Simulation summary

With HSE06, we obtain for Si on C's site next to vanadium (V, which isn't a vacancy) on Si's site in 4H-SiC (P63mc) (4H polytype, charge -1, spin 1, on the quasi-cubic site of C and the quasi-cubic site of Si, about C3v symmetry, nucleus: C with 3 Si at 1.83 to 1.84 Å and 1 V at 2.00 Å, 2.0 Å from the atom with the most spin, mean of 3 alike) a principal ¹³C hyperfine value (smallest in size) of -7.35 MHz, a principal ¹³C hyperfine value (middle in size) of -10.9 MHz, a principal ¹³C hyperfine value (largest in size) of -12.6 MHz and a core-polarization part of the isotropic ¹³C hyperfine coupling of 0.84 MHz.